DFT results

| Compound | System | Functional | Remark | Result |
|---|---|---|---|---|
| bare β-Ga2O3 (010) surface | surface Ga atom (bonded to 3 O, and to Zn of the adsorbate; 0.1 Å below the adsorbate-free surface's top heavy atom) beside reacted ZnEt2 (split into C2H5Zn (on Ga and O) and C2H5 (on Ga)), coverage 0.73 per nm² | r2SCAN ΔSCF on r2SCAN+rVV10 geometries | its lab check passed, but had no case like this; the surface is metastable, as it has a lower form; other products may be lower | E_B(Ga 2p3/2) − E_B(substrate Ga 2p3/2) 0.15 eV; initial-state Ga 2p3/2 chemical shift referenced to the substrate signal 0.40 eV; core-hole screening contribution to the Ga 2p3/2 BE shift relative to the substrate signal -0.25 eV |
| clean GaN(10-10) | surface Ga atom (bonded to H and 3 N; 0.1 Å above the adsorbate-free surface's top heavy atom; one of 2 alike) beside reacted Si2H6 (split into H4Si2 (on N) and 2 × H (on Ga)), coverage 1.01 per nm² | PBEsol ΔSCF on r2SCAN+rVV10 geometries | its lab check passed, but had no case like this; other products may be lower | E_B(Ga 2p3/2) − E_B(substrate Ga 2p3/2) 0.33 eV |
| amorphous InGaZnO4 with 6.9 OH per nm² | Ga atom (in C2H7GaNO; bonded to O and N, and to 2 O of the surface) of the adsorbed product of the step O-Ga(NMe2)2* + H2O → O-Ga(NMe2)(OH)* + HNMe2 (earlier: Ga(NMe2)3 monomer binds at O-H and loses NMe2 as HNMe2), coverage 0.86 per nm² | r2SCAN ΔSCF on r2SCAN+rVV10 geometries | not checked against measurements; one small patch, and a learned potential made the glass; the surface is metastable, as it has a lower form; the product may have lower forms | core-level Ga 2p3/2 binding-energy shift (relative to Ga bonded to 3 N in gaseous Ga(NMe2)3) -0.19 eV; initial-state part of the Ga 2p3/2 shift (relative to Ga bonded to 3 N in gaseous Ga(NMe2)3) 0.21 eV; final-state (screening) part of the Ga 2p3/2 shift (relative to Ga bonded to 3 N in gaseous Ga(NMe2)3) -0.40 eV |